Computed values

Formula & Symmetry & Method & Result \\
\hline
CuLaOSe & P4/nmm & r2SCAN & density 6.81 g/cm^3; energy relative to competing phases -41 meV atom⁻¹; cohesive energy 5.52 eV atom⁻¹ \\
Cs2KBiBr6 & I4/m & r2SCAN+rVV10 & magnetic moment 0.00 μ_B/atom \\
NaMnF4 & C2/c & HSE06 & calculated bandgap 4.62 eV \\
MnNiAs & P-62m & r2SCAN & magnetic moment 0.00 μ_B/atom \\
SrMg2Al2N4 & Cm & HSE06 & calculated smallest direct gap 3.81 eV \\
As2P2Te & P2_1 & r2SCAN & atomic volume 27.9 A^3/atom \\
BiLi4KI2 & R3m & HSE06 & calculated bandgap 1.61 eV \\
V6SbTe & Pm-3 & r2SCAN & density 7.87 g/cm^3; cohesive energy 4.35 eV atom⁻¹; N(E_F) 0.511 per eV per atom \\